First-principles data

ordered Ba₀.₅Sr₀.₅Au₂, (100) slab, ~7 Å thick ({11-20} of the parent hexagonal lattice); HSE06; vacuum work function: 3.1 eV
YHfP2, (11-20) film, about 8 Å thick (on the ordered crystal's own axes), with Lu for the outermost Y; HSE06; vacuum work function: 3.8 eV
SrZrPt₂, (110) slab, thickness ≈ 10 Å, indices referred to the ordered cell, Ca substituted for the outermost Sr; PBEsol; vacuum work function: 3.4 eV
BaAgSn in P4/nmm, (100) surface, 12.2 Å film; HSE06; vacuum work function: 3.0 eV
L12 YbAl₃ (311), 7.6 Å thin film; LDA; vacuum work function: 3.7 eV
BaPdGa in P213, (110) surface, 9.6 Å film; r²SCAN; vacuum work function: 2.2 eV
ordered HfAs₀.₅P₀.₅ (10-10) in #166, 6.4 Å thin film; LDA; vacuum work function: 4.6 eV
RuSbAs (100) in #14, 10.8 Å thin film; HSE06; vacuum work function: 4.6 eV
RuCo₄Al₅, (101) slab, ~11 Å slab cut parallel to {510} of the cubic parent structure, with Ge occupying the outermost Al sites; PBEsol; vacuum work function: 4.4 eV
BaAu₄As₂, (100) slab, thickness ≈ 12 Å, indices referred to the ordered cell, Hg substituted for the outermost Au; r²SCAN; vacuum work function: 4.4 eV
GdHg, (110) slab, about 13 Å thick, with lanthanum in place of the outermost gadolinium; PBEsol; vacuum work function: 3.1 eV
Y₂Rh₂Zn (100) in #15, 9.5 Å thin film; HSE06; vacuum work function: 3.2 eV
Ti₄IrCu, (110) slab, about 8 Å thick, with lithium in place of the outermost copper; r²SCAN (remark: doubtful); vacuum work function: 3.6 eV
MoRh₂Zn (110) in #123, 5.9 Å thin film; r2SCAN+rVV10; vacuum work function: 4.8 eV
YScCu (110) in #107, 14.1 Å thin film; PBEsol; vacuum work function: 3.1 eV
MoRh₃Zn₂ (110) in #123, 8.0 Å thin film; optB88-vdW; vacuum work function: 4.6 eV